Simulation summary

r2SCAN+rVV10 gives rhombohedral MoS2(0001) on top of tetragonal CaHCl(001) a work of separation of 0.237 J/m², a shortest distance across of 3.43 Å and an interface dipole of 0.0504 eV.
r2SCAN+rVV10 gives cubic TiN(100) on top of cubic ZnS(110) (remark: this method failed a lab check: work of separation) a work of separation of 0.616 J/m².
r2SCAN+rVV10 gives a bilayer of In2Te5 (remark: this method failed a lab check: work of separation) a work of separation of 0.286 J/m².
r2SCAN+rVV10 predicts that Amm2 BaTiO3(100) on P63/mmc WSe2(0001) has a work of separation of 0.507 J/m² and a shortest distance across of 2.97 Å.
r2SCAN+rVV10 predicts that Fm-3m Pt(111) on Pca21 HfO2(210) (remark: this method failed a lab check: work of separation) has a work of separation of 1.60 J/m².
r2SCAN+rVV10 gives orthorhombic TaVO5(100) on top of hexagonal K3As(10-10) a work of separation of 1.16 J/m², a shortest distance across of 2.51 Å and an interface dipole of 4.01 eV.
r2SCAN+rVV10 predicts that a TiN(001)/Ti-terminated Ti2SnC(0001) (211 MAX type) stack has a work of separation of 2.99 J/m² and a spacing of 2.12 Å.
r2SCAN+rVV10 predicts that P63/mmc Ru(0001) on Fm-3m Pd(111) has a work of separation of 5.01 J/m², a shortest distance across of 2.70 Å and a contact potential of -0.260 eV.
r2SCAN+rVV10 predicts that B1 CdO(100) on top of orthorhombic Li2PdO2(001) has a work of separation of 1.04 J/m², a shortest distance across of 1.93 Å and an interface dipole of 0.427 eV.
r2SCAN+rVV10 predicts that P21/c Mg3P2O8(011) on Pca21 ZrO2(210) has a work of separation of 1.22 J/m², a shortest distance across of 1.90 Å and an interface dipole of 0.00938 eV.
r2SCAN+rVV10 gives tetragonal BaTiO3(110) on top of monoclinic AlWO4(20-1) a work of separation of 0.696 J/m², a shortest distance across of 1.83 Å and an interface dipole of -1.06 eV.
r2SCAN+rVV10 gives face-centered cubic Al(110) on top of cubic Lu2Ti2O7(110) (remark: this method failed a lab check: work of separation) a work of separation of 0.911 J/m².
r2SCAN+rVV10 gives cation-ordered rock-salt Li3NbO4(110) on top of monoclinic Pb2O3(10-1) a work of separation of 0.716 J/m², a shortest distance across of 1.80 Å and an interface dipole of -0.644 eV.
r2SCAN+rVV10 gives H-phase Ti2AlN(0001) on top of β-Li3Sb(111) (remark: this method failed a lab check: work of separation) a work of separation of 1.58 J/m².
r2SCAN+rVV10 gives tetragonal CoPt(101) on top of body-centered cubic W(111), lattice match 3 a work of separation of 4.25 J/m², a shortest distance across of 2.52 Å and a contact potential of 1.01 eV.
r2SCAN+rVV10 predicts that Fm-3m TaC(100) on R-3 MgPdF6(21-3-2) (remark: this method failed a lab check: work of separation) has a work of separation of 3.11 J/m².
r2SCAN+rVV10 predicts that B3 BeTe(110) on top of cubic NaCl(100), lattice match 2 has a work of separation of 0.201 J/m², a shortest distance across of 3.27 Å and an interface dipole of 0.0725 eV.
r2SCAN+rVV10 predicts that rhombohedral NaScO2(0001) on top of hexagonal WS2(0001) has a work of separation of 0.383 J/m², a shortest distance across of 2.97 Å and an interface dipole of -2.01 eV.
r2SCAN+rVV10 gives cubic V3Si(111) on top of trigonal TiTe2(0001) a work of separation of 2.29 J/m², a shortest distance across of 2.61 Å and a contact potential of -1.12 eV.
r2SCAN+rVV10 predicts that cubic CdS(100) on top of cubic CsF(100) has a work of separation of 0.535 J/m², a shortest distance across of 2.27 Å and an interface dipole of 1.91 eV.
r2SCAN+rVV10 gives cubic LaP(100) on top of cubic BaSnO3(100), lattice match 3 a work of separation of 1.20 J/m², a shortest distance across of 2.44 Å and an interface dipole of -0.372 eV.
r2SCAN+rVV10 predicts that double perovskite Ca3WO6(10-1) on top of tetragonal AlGaAs2(100) [zincblende (110)] has a work of separation of 1.82 J/m², a shortest distance across of 1.76 Å and an interface dipole of -1.56 eV.
r2SCAN+rVV10 predicts that face-centered cubic Al(110) on top of emplectite BiCuS2(100), lattice match 3 (remark: this method failed a lab check: work of separation) has a work of separation of 1.14 J/m².
r2SCAN+rVV10 predicts that monoclinic MgGeO3(110) on top of rhombohedral YI3(0001) has a work of separation of 0.219 J/m², a shortest distance across of 3.08 Å and an interface dipole of 0.337 eV.